Simulation summary

Crystal	Space group	Method	Remark	Result
SrHgGa2Cl8	R-3	HSE06 hybrid DFT	-	calculated least direct gap 3.64 eV; calculated band gap with spin-orbit coupling 3.39 eV; calculated least direct gap with spin-orbit coupling 3.65 eV
RbNa2NpI6	R3, rhombohedral	r²SCAN+U	-	volume 44.2 Å³/atom
Ba3U2NpO9	C2/m, monoclinic	r²SCAN+U	-	electron density of states mass 8.9 m_e; effective density of conduction states at 300 K 6.7e+20 per cm³; distance to the next conduction band of its spin 0.05 eV; hole mass 4.7 m_e; hole density of states mass 4.2 m_e; effective density of valence states at 300 K 2.2e+20 per cm³
NdMoBO6	P21/c, monoclinic	r2SCAN meta-GGA	-	nearest neighbours (B–O) 1.33 Å; nearest neighbours (Mo–O) 1.75 Å; nearest neighbours (Nd–O) 2.40 Å
Sr4Ag2Ga	R-3m	r2SCAN meta-GGA	-	interband ε2 (0.5 eV) 40; interband ε2 (0.75 eV) 43; interband ε2 (1 eV) 44; interband ε2 (1.25 eV) 28; interband ε2 (1.5 eV) 18; interband ε2 (2 eV) 6.4
LaAg6Ga2	P4/mmm	r2SCAN meta-GGA	-	absorption of a small sphere in water (400 to 700 nm) 26 μm²/μm³; absorption of a small sphere in water (700 to 1350 nm) 4.0 μm²/μm³
SrCu2GeSe4	Pmn21, orthorhombic	r²SCAN+rVV10	-	electron mass (along c) 0.15 m_e; electron mass (along a) 0.19 m_e; electron mass (along b) 0.19 m_e
Mo5Al	C2/m, monoclinic	r2SCAN meta-GGA	-	mean Bader charge (Mo) -0.17 e; mean Bader charge (Al) 0.86 e
Ba3Ni7B2	R-3m, rhombohedral	r2SCAN meta-GGA	-	unscreened plasma energy of free electrons 2.45 eV; least unscreened plasma energy over polarisations 2.08 eV; lowest plasmon 9.81 eV; sunlight absorbed by an opaque piece 46 %; daylight through a 10 nm film 25 %; width of hyperbolic range 0.00 eV
Zr3Mn2Ni	P4/mmm, tetragonal	r2SCAN meta-GGA	With all its spins parallel, the crystal lies 1.7 meV per spin above this order in r2SCAN, which is far less than in the model. So its spins don't follow the model, and none of these values can be relied on	mean spins with what they induce (Mn) 2.32 μB
Sc2ZnIn5	Amm2	r2SCAN meta-GGA	-	absorption of a small sphere in water (400 to 700 nm) 13 μm²/μm³; absorption of a small sphere in water (700 to 1350 nm) 3.1 μm²/μm³
Ti2RuCu	P4/mmm, tetragonal	r2SCAN meta-GGA	-	interband ε2 (0.5 eV) 48; interband ε2 (0.75 eV) 26; interband ε2 (1 eV) 29; interband ε2 (1.25 eV) 28; interband ε2 (1.5 eV) 22; interband ε2 (2 eV) 21
BaPtOsO6	P312, trigonal	r2SCAN meta-GGA	-	formation energy -1.46 eV/atom
LaFe2Ga2B	P4/mmm, tetragonal	r2SCAN meta-GGA	-	field gradient Vzz (La) -9.60 ×10²¹ V/m²; field gradient's asymmetry (La) 0.17; quadrupole coupling size (La) 47.8 MHz; highest NQR line (La) 10.2 MHz; field gradient Vzz (Fe) -5.46 ×10²¹ V/m²; field gradient's asymmetry (Fe) 0.14
Ni5SnB	P4/mmm	r2SCAN meta-GGA	-	mean Bader basin volume (Ni) 11.2 Å³; mean Bader basin volume (Sn) 14.3 Å³; mean Bader basin volume (B) 8.0 Å³
Rh4Sn3P	Pm, monoclinic	r2SCAN meta-GGA	-	absorption of a small sphere in water (400 to 700 nm) 14 μm²/μm³; absorption of a small sphere in water (700 to 1350 nm) 4.5 μm²/μm³
TmRh4B4	P42/nmc	r2SCAN meta-GGA	-	reflectance (450 nm) 53 %; reflectance (550 nm) 51 %; reflectance (633 nm) 54 %; reflectance (650 nm) 56 %
Sc3Co2Ge3	Cmcm, orthorhombic	r2SCAN meta-GGA	-	mean Bader charge (Sc) 1.55 e; mean Bader charge (Co) -0.62 e; mean Bader charge (Ge) -1.14 e
TlYZnSe3	Cmcm, orthorhombic	r²SCAN+rVV10	-	mean Bader charge (Tl) 0.63 e; mean Bader charge (Y) 1.95 e; mean Bader charge (Zn) 0.70 e; mean Bader charge (Se) -1.10 e
Cr2Ti7O17	P-1, triclinic	r²SCAN+U	-	elastic constant (C45) 17.3 GPa; elastic constant (C46) 16.9 GPa; elastic constant (C56) -22.3 GPa
ZrPtCuIn	F-43m, cubic	r2SCAN meta-GGA	-	bulk modulus 156 GPa
AuP2O6	C2/c, monoclinic	r2SCAN meta-GGA	elastically unstable	elastic constant (C11) 39.7 GPa; elastic constant (C12) 23.1 GPa; elastic constant (C13) 23.4 GPa; elastic constant (C22) 59.5 GPa; elastic constant (C23) 24.9 GPa; elastic constant (C33) 82.8 GPa
Tl2Ag2HgF6	C2/m, monoclinic	r2SCAN meta-GGA	-	nearest neighbours (Ag–F) 2.22 Å; nearest neighbours (Hg–F) 2.30 Å; nearest neighbours (Tl–F) 2.55 Å
RbNaTcO4	I-4, tetragonal	r2SCAN meta-GGA	-	magnetisation 0.071 T
Sr2Au3Ge5	Ibam, orthorhombic	r2SCAN meta-GGA	-	states at the Fermi level 0.30 per eV per atom
SrCrAsO6	P312, trigonal	r²SCAN+U	-	electrons per atom (filled shells, Cr 3d) 3.8; band centre from the valence band top (filled shells, Cr 3d) -3.70 eV; electrons per atom (filled shells, As 4s) 0.6; band centre from the valence band top (filled shells, As 4s) -9.25 eV; electrons per atom (filled shells, As 4p) 1.1; band centre from the valence band top (filled shells, As 4p) -5.68 eV
Ba4RhIr2O10	Cmc21	r2SCAN meta-GGA	-	formation energy -1.99 eV/atom
BaMgPdZn2	Imm2, orthorhombic	r2SCAN meta-GGA	-	interband ε2 (3 eV) 6.6; interband ε2 (5 eV) 2.8
CuAl2Br8	C2/m, monoclinic	r²SCAN+U+rVV10	-	formation energy -1.02 eV/atom
Cu2Ga2Te3S	C2	r²SCAN+rVV10	-	distance to the next valence band 0.03 eV
CaMg2Zn	P4/nmm, tetragonal	r2SCAN meta-GGA	-	resistivity times mean free path along worst axis 18.6 ×10⁻¹⁶ Ω m²
Fe3Sb2O4Br4	Cmce, orthorhombic	r²SCAN+U+rVV10	-	electrons per atom (filled shells, O 2p) 5.1; band centre from the valence band top (filled shells, O 2p) -4.03 eV; electrons per atom (filled shells, Br 4p) 5.6; band centre from the valence band top (filled shells, Br 4p) -2.07 eV